Simulation summary

| Crystal | System | Functional | Remark | Result |
|---|---|---|---|---|
| gas-phase dissociative electron attachment e⁻ + Ru(dmae) → Ru⁻ + dmae | dmae: 2-dimethylaminoethoxo | B2GP-PLYP-D3(BJ)//ωB97X-D3(BJ) | not checked against measurements; a ground state's spin is unsure; spin-contaminated; an atom's spin-orbit lowering may be too small | thermodynamic threshold energy at 0 K 2.49 eV |
| amorphous InGaZnO_x (In/Ga/Zn molar ratio 3/1/1) | O atom (bonded to 4 In; 3.10 Å from the defect) at an O vacancy (charge +2; the missing O was bonded to 3 In and 1 Ga; nearest metals Ga at 2.1 Å, In at 2.5 Å, In at 2.5 Å, In at 2.7 Å and In at 3.3 Å) | r²SCAN | such values missed their lab check; a learned potential made the glass | ¹⁷O quadrupole coupling constant (C_Q) 1.85 MHz; electric-field-gradient (EFG) asymmetry η 0.53 |
| hydrogenated amorphous silicon carbonitride (SiCN:H) with 39% H (modelled as Si36N22C28H54) | reaction Si-H + NH3 → Si-NH2 + H2 of one molecule with one Si-H bond, at one 1.49 Å bond picked for a low transition state, with the attacked Si bonded to 1 H, 1 N and 2 C, and the leaving H to 1 Si, before the molecule comes | r2SCAN+rVV10 | the glass is a bond-switching model | Bader effective charge of the Si being attacked 2.83 e; AIM charge on the departing hydrogen atom -0.67 e |
| unsupported 7-cation-layer ZrO₂ (110) slab cleaved from the cubic Fm-3m phase | adsorbate-free, no symmetry breaking allowed | PBEsol on r2SCAN+rVV10 geometries | not checked against measurements; keeps its phase only while its symmetry is held | γ_surf (mean of both faces) 1.45 J m⁻²; excess energy over the monoclinic bulk crystal (space group P21/c) 615.0 meV per cation; absolute vacuum-level difference between the two surfaces 0.00 eV |